With r2SCAN meta-GGA, we obtain for the (301) surface of LiBa3Cu2Se2SF3 [Pmmn] an E_surf of 0.52 J m-2.